Simulation summary

amorphous In-Ga oxide (In:Ga = 1:2), O atom (bonded to 3 In and 1 Ga at 1.99 to 2.16 Å), defect-free, quenched sample 6
functional: LAK on r²SCAN geometries
remark: such values missed their lab check; a learned potential made the glass
oxygen-17 quadrupolar coupling C_Q: 2.62 MHz

Ni2Al3 in P-3m1, freestanding [0001]-oriented nanowire, 1.06 nm in diameter,, 32 atoms per repeat, as Al19Ni13, 300 K, current along the wire
functional: RPBE on rescaled r²SCAN geometries
remark: not checked against measurements
conductance in the ballistic limit: 8.65 G₀
ballistic Landauer conductance per cross-sectional area G/A: 0.730 ×10¹⁵ S/m²
bulk-normalized ballistic conductance per area: 1.63
σ/σ_bulk (same constant τ): 1.12

Cu(P(CH3)3)Cp adsorbed on Al-terminated θ-CuAl2(001) precovered with 6.0 C2H5 per nm², 1.83 nm² cell
functional: RPBE//rev-vdW-DF2
remark: the search may have missed a lower arrangement of the layer; a rough estimate, and no saddle; the path's top lies elsewhere
ΔE_pen of the molecule through the layer, relative to the free gas-phase molecule: 4.23 eV

β-Si3N4 in P63/m, C on N's site next to a vacancy of N, on the N site with 3 Si neighbours at a mean 1.73 Å and the N site with 3 Si neighbours at a mean 1.74 Å, net spin 1 μB at charge +1 and 0 μB at charge 0, in a metastable form at charge +1
functional: DD-r²SCAN
remark: one charge is never the lowest (negative U)
configuration coordinate displacement ΔQ for the +1/0 transition: 4.12 amu^½ Å
largest single-atom relaxation between charge states +1 and 0: 0.63 Å

ZB gallium arsenide, Ga_As–N_As, charge -2, Cs symmetry, local vibrational mode: the 2nd highest of 3
functional: PBEsol at r²SCAN's lattice
ω_harm (64-site cell, 1 k-point): 430 1/cm

niobium carbide in Fm-3m, Cr_i migration
functional: RPBE on r²SCAN geometries
remark: not checked against measurements; the ideal crystal is unstable in this method
migration energy for three-dimensional diffusion: 1.26 eV
highest saddle-point energy along the Cr diffusion path relative to bulk Cr: 6.94 eV

a single N adatom on bare α-quartz SiO2(0001), closed by siloxane bridges
functional: r²SCAN+rVV10
minimum adatom–O distance at the TS of the lowest-barrier hop: 3.04 Å
height above the topmost atom of the clean surface at the saddle point of the lowest-barrier hop: 2.73 Å
Bader partial charge at the lowest-barrier hop's transition state: 0.00 e
magnitude of the adatom's Hirshfeld magnetic moment (spin only) at the easiest hop's transition state: 2.95 μB

pristine GaN(10-10), surface N atom (bonded to 3 Ga, and to W of the adsorbate; 0.2 Å above the adsorbate-free surface's top heavy atom) beside the adsorbed product of the step WF6 → WF5* + F*, coverage 1.01 per nm²
functional: r²SCAN ΔSCF on r²SCAN+rVV10 geometries
remark: its lab check passed, but had no case like this; the product may have lower forms
N 1s BE (vs. E_vac of the adsorbate-free surface, one-point calibration to experiment): 402.81 eV
N 1s binding energy shift relative to the substrate peak: 1.02 eV
initial-state contribution to the N 1s core-level shift relative to the substrate peak: 0.90 eV
final-state contribution to the N 1s core-level shift relative to the substrate peak: 0.12 eV